Calculated properties

DFT-PBE predicts that SrPbTi2O6 (I-42m) has an average volume per atom of 12.3 Å³/atom.

DFT-PBEsol predicts that CaPbHfTiO6 (Pm) has a ρ of 7.200 g/cm3, a mean nearest-neighbour (NN) spacing of 2.018 Å, an a of 4.196 Å, a cell parameter along the b axis of 3.964 Å, a c-axis lattice parameter of 7.900 Å and a β (conventional cell) of 90.00 deg.

DFT (LDA) predicts that the α-quartz SiO2(0001) surface (slab thickness = 5.5 Å) has a calculated energy gap of 3.62 eV. In the lab, bulk SiO2 (quartz, P3121) shows a band gap of 9.0 eV (approximate).

DFT-PBEsol predicts that WO3 (P21/c) (remark: doubtful) has a cell parameter along the b axis of 5.297 Å.

PBE+D3(BJ) predicts that an isolated sheet of Hf2PS2Cl (Pm) (4 monolayers) (remark: doubtful) has an ionization energy of 5.38 eV.

hybrid DFT (HSE06) gives the (110) surface of LiH (Fm-3m) (5.7 Å film) a calculated minimum vertical band gap of 4.418 eV.

DFT-PBEsol gives the Au3Cu(110) surface (P4/mmm) (slab thickness = 6.1 Å) a mean nearest-neighbour (NN) spacing of 2.689 Å, a film thickness (nucleus to nucleus) of 4.021 Å and a closest atom–atom distance of 2.608 Å.

DFT-PBE gives Cs5AgS3 (P-62m) a hole conductivity effective mass (directional harmonic mean) of 2.321 m_e.